Q: What does LDA give for GeS2Se4Sn2 [P3m1] (remark: doubtful: it includes the strain energy of another functional's geometry)?
A: The formation energy is -0.34 eV/atom.